DFT results

* ordered InP0.4As0.6 (Imm2): r2SCAN meta-GGA (remark: without LO-TO splitting) top optical phonon 324 cm-1
* TaPt5 (Cmmm): EAM (force field) (remark: without LO-TO splitting) top optical phonon 160 cm-1
* Ca2Co3Zn (R-3m): r2SCAN meta-GGA (remark: without LO-TO splitting) top optical phonon 233 cm-1
* Be2C3 (Pnnm), +3.6% strain applied along the [010] axis: DFT-LDA (remark: without LO-TO splitting) top optical phonon 1870 cm-1
* BiTiO3 (R-3c): MACE-MPA-0 (machine-learned potential) (remark: without LO-TO splitting) top optical phonon 522 cm-1
* beta-gold monoselenide, +1% strain applied along the [001] axis: r2SCAN+D3(BJ) (remark: without LO-TO splitting) top optical phonon 228 cm-1
* Y4AuZn2Al (R-3m): PET-OMat-S (machine-learned potential) (remark: without LO-TO splitting) top optical phonon 235 cm-1
* V2Ni3 (I4/mmm): PET-OMat-S (machine-learned potential) (remark: without LO-TO splitting) top optical phonon 288 cm-1
* Be2ZnSe3 (Cc), +3.6% biaxial strain in (001), no Poisson relaxation: r2SCAN meta-GGA (remark: without LO-TO splitting) top optical phonon 493 cm-1
* ordered W0.4Mo0.6 (I4/mmm): DFT (PBEsol) (remark: without LO-TO splitting) top optical phonon 245 cm-1
* Hf2ZnGa (P4/mmm): DFT (PBEsol) (remark: without LO-TO splitting) top optical phonon 200 cm-1
* CaB2SiO6 (R-3), ε_biax = -1% in the (11-20) plane: r2SCAN meta-GGA (remark: without LO-TO splitting) top optical phonon 1280 cm-1
* In4NPAs2 (P3m1): DFT (PBEsol) (remark: without LO-TO splitting) top optical phonon 486 cm-1
* LiIBr2 (P63/mmc), +2% strain applied along the [1-100] axis: r2SCAN meta-GGA (remark: without LO-TO splitting) top optical phonon 254 cm-1
* HfTaW (Imma): DFT (PBEsol) (remark: without LO-TO splitting) top optical phonon 259 cm-1
* YSeI (Pmmn), -3% biaxial strain in (001), no Poisson relaxation: r2SCAN+D3(BJ) (remark: without LO-TO splitting) top optical phonon 241 cm-1